Within DD-PBE0, Al5P2AsN2 (No. 119) (at p = 1.5 GPa) is found to have a calculated minimum direct band gap of 2.559 eV.